Q: What does DFT-PBE give for a (11-20)-oriented surface of NiHI (space group P63/mmc) (slab thickness = 11.1 Å)?
A: The E_surf is 0.26 J/m2.

Task: estimate the DFT-PBE result for the (010) surface of GeZrO4 (space group P21/m) (7.4 Å film).
Answer: IP 7.07 eV

Q: What does DFT-PBE give for a two-dimensional structure of WSeS (tungsten sulfide selenide) (space group C2/m) (2-layer slab)?
A: The CBM depth below vacuum is 3.72 eV.

Q: What does r²SCAN+SOC give for a neutral Hf vacancy in HfZrTi2N4 (space group C2/m) (32-atom cell, from the pure elements) (remark: doubtful: it includes the strain energy of another functional's geometry)?
A: The defect formation enthalpy ΔHf is 2.07 eV.

Q: What does DFT-PBEsol give for a neutral Ti antisite on the Zr site in HfZrTiN3 (space group P3m1) (24 atoms per supercell, pure elements as reference)?
A: The defect formation enthalpy ΔHf is 0.23 eV.

Q: What does PET-OMat-S+D3(BJ) (machine-learned potential) give for a neutral Al antisite on the As site (site 3 of 4) in ordered In0.4Al0.6As0.8Sb0.2 (space group Cm) (30 atoms per supercell, pure elements as reference)?
A: The defect formation enthalpy ΔHf is 2.47 eV.

Task: estimate the DFT-PBE result for Pb2Ge5Si5 (space group P3m1).
Answer: near-Fermi-level density of states (DOS, window half-width ≈ 0.4 eV) 0.104 states/eV per atom

Task: estimate the PBE+D3(BJ) result for a sheet of VSnSSe3 (space group Cm) (2 layers).
Answer: cleavage energy Ecl 0.47 J/m2

Q: What does revTPSS give for the neutral Sc vacancy (site 1 of 2) in Sc2AsPO8 (space group I-4m2) (36 atoms per supercell)?
A: The calculated largest eigenvalue gap in the neighborhood of the Fermi level is 3.652 eV and the calculated energy gap between occupied and unoccupied states is 0.000 eV.

Task: estimate the PBE+D3(BJ) result for TiS2 (space group P-3m1).
Answer: lattice parameter a 3.357 Å, c-axis lattice parameter 5.511 Å, crystal density 3.457 g/cc, average nearest-neighbor distance ⟨dNN⟩ 2.408 Å and average spacing between neighboring layers 5.511 Å
Experiment gives it a = 3.408, c = 5.701 Å (CdI2 type) and a density of 3.22 g/cm³ (hexagonal).

Q: What does PBE+D3(BJ) give for a two-dimensional structure of MgPb3I8 (space group P2/m) (2-layer slab)?
A: The cleavage energy Ecl is 0.20 J/m2.

Q: What does DFT-PBEsol give for Sn replacing Si in γ-dinickel orthosilicate (substitution level 1/4)?
A: The lattice parameter a is 8.147 Å, the average bond length at the dopant site (4 nearest neighbors) is 1.975 Å and the ΔV/V (per-atom volumes) is 4.762 %.